Simulation summary

Mo<sub>3</sub>FeCo<sub>2</sub>B<sub>3</sub> in Amm2 by GGA-PBEsol → DOS near E<sub>F</sub> (about ±0.4 eV) 0.754 states/eV per atom, DOS spin polarization near E<sub>F</sub> -1.38 %, largest local magnetic moment (spin contribution) 1.259 μB, excess enthalpy over a mechanical mixture of P-62m MoFeB and P-62m MoCoB -2.038 meV atom⁻¹
CdHgZn<sub>2</sub>P<sub>2</sub>BrCl in Cm by GGA-PBEsol → density 5.136 g/cm^3, average nearest-neighbor distance 2.407 Å, unit cell dimension a 11.32 Å, unit-cell edge length b 8.155 Å, lattice constant c 10.36 Å, ∠(a, c) of the conventional cell 122.9 °
PtNi<sub>2</sub>Al<sub>3</sub> in Cmmm, (100)-oriented surface, film thickness 4.1 Å by SevenNet-0 (machine-learned potential) → surface energy 1.34 J m-2
Pb<sub>3</sub>Sn<sub>2</sub>Se<sub>5</sub> in C2/m by PET-OMat-S (machine-learned potential) → formation enthalpy -0.51 eV atom⁻¹
Li<sub>2</sub>Mo<sub>6</sub>P<sub>3</sub>Cl<sub>3</sub> in Pm, neutral Mo vacancy defect (site 2 of 6), supercell of 28 atoms by GGA-PBEsol → calculated occupied-unoccupied gap 0.000 eV
TiSn2S3Se3 in P3m1, Bi substituting for Sn (next to 3 S and 3 Se), 25% Bi by r²SCAN+D3(BJ) → unit cell dimension a 3.675 Å, lattice constant c 18.11 Å, average bond length at the dopant site (6 nearest neighbors) 2.756 Å, relative change in volume per atom 1.359 %
Pd<sub>2</sub>GeSi in P2<sub>1</sub>/m by GGA-PBEsol → DOS near E<sub>F</sub> (about ±0.4 eV) 0.268 states/eV per atom, Voigt–Reuss–Hill shear modulus 58.70 GPa, Young's modulus E in the Hill approximation 156.5 GPa
InGaSb<sub>2</sub> in P3m1, (11-20)-oriented surface, film thickness 6.7 Å by LDA → IP 5.04 eV
NiCu<sub>6</sub>, thin (001)-oriented layer, around 8 Å thick, {311} surface in the parent cubic setting, substitutional Au on the outermost Cu sites by GGA-PBEsol → average nearest-neighbor distance 2.500 Å, minimum distance d<sub>min</sub> from a substitution site to any atom in the rest of the slab 2.598 Å
Li<sub>4</sub>BaSe<sub>2</sub>I<sub>2</sub> in P4/mmm by BLYP+D3 (remark: doubtful: it includes the strain energy of another functional's geometry) → formation enthalpy -1.67 eV atom⁻¹
MgO in Fm-3m, neutral Mg vacancy, 54-atom cell, Mg-rich by LAK (remark: doubtful: it includes the strain energy of another functional's geometry) → formation enthalpy 8.98 eV
Co<sub>3</sub>Fe<sub>2</sub>NiP<sub>4</sub> in Pmm2 by LDA → DOS near E<sub>F</sub> (about ±0.4 eV) 0.707 states/eV per atom, DOS spin polarization near E<sub>F</sub> -37.50 %, largest local magnetic moment (spin contribution) 1.019 μB
Al3GaP2N2 in Cmc21 by PET-MAD-S 1.6+D3(BJ) (machine-learned potential) → B<sub>0</sub> 132 GPa
SrHfRu4Si4 in C2/m, (010) surface, 8.3 Å film by optB88-vdW → vacuum work function 4.44 eV
FeCoNi in Imm2, (010)-oriented surface, film thickness 3.5 Å by GGA-PBE → magnetization M 1.81 μB/atom
SnTiSiO<sub>6</sub> in P1 by GGA-PBE → V/N 17.0 Å³/atom
BP, B-site Al in a sheet, 1-in-16 replacement by GGA-PBE → IP 5.30 eV
WMoCuAl<sub>5</sub> in P4/mmm, neutral Cu-on-Mo antisite, relative to the pure elements, supercell of 32 atoms by GGA-PBE → formation enthalpy 1.22 eV
galena (PbS), (001)-oriented surface, film thickness 12.0 Å by GGA-PBE → average nearest-neighbor distance 2.742 Å, vertical distance between the film's topmost and bottommost nuclei 8.932 Å, shortest nearest-neighbor distance 2.736 Å
Rh<sub>2</sub>SiGe in Pmc2<sub>1</sub>, (010)-oriented surface, film thickness 12.9 Å by GGA-PBE → DOS near E<sub>F</sub> (about ±0.2 eV) 0.340 states/eV per atom
PbSi<sub>3</sub> in R3m, Si-site As (next to 3 Pb and 1 Si), 16.7% As doping by GGA-PBEsol → unit cell dimension a 4.021 Å, lattice constant c 21.35 Å, average bond length at the dopant site (4 nearest neighbors) 2.646 Å, relative change in volume per atom 2.753 %
Li<sub>9</sub>BiSb<sub>2</sub> in Immm by GGA-PBEsol → density 4.072 g/cm^3, average nearest-neighbor distance 2.817 Å, unit cell dimension a 4.628 Å, unit-cell edge length b 6.537 Å, lattice constant c 13.88 Å, mean interatomic distance between antimony and its 8 nearest neighbouring atoms 2.818 Å
MoCrC<sub>2</sub> in P-3m1, (10-10)-oriented surface, film thickness 9.7 Å by rev-vdW-DF2 (remark: doubtful) → vacuum work function 4.82 eV
HFeSe<sub>2</sub> in Pnnm, with +0.8% equibiaxial strain parallel to (001) in the ordered crystal's frame by GGA-PBEsol → unit cell dimension a 5.243 Å, unit-cell edge length b 5.842 Å, lattice constant c 3.595 Å